First-principles data

MgMn2Zn3Se6 [P-62m]
functional: r2SCAN
remark: doubtful: the cell and its end members may not have kept one structure
excess enthalpy over a mechanical mixture of P-62m MgMn5Se6 and P-62m MgZn5Se6: 17.21 meV per atom